Computed values

fluorinated m-HfO2(001) with 7.6 bridging F/nm², surface Hf atom (bonded to 4 O and 2 F, and to C of the adsorbate; 1.0 Å below the adsorbate-free surface's top heavy atom) beside intact adsorbed C2H4, coverage 0.95 per nm²; r²SCAN+rVV10 (remark: one of several forms of this termination; the surface is metastable, as it has a lower form); d_min(Hf–O): 1.94 Å; Hf-O bond length (max): 2.22 Å; d_min(Hf–F): 2.10 Å; Hf-F bond length (max): 2.15 Å; surface–adsorbate Hf–C bond length: 2.90 Å